Simulation summary

* Ti2Ag in No. 139, under uniaxial strain of -1% in the [001] direction: LAK average volume per atom 18.0 Å³/atom